crystal  symmetry  system  theory  magnetic moment [μB per atom]
Hf4CoAg  P4/mmm  (110) surface, 8.9 Å film  HSE06  0.13
CoHfRuZr  F-43m  (110) face, d_slab = 6.7 Å  r²SCAN  0.19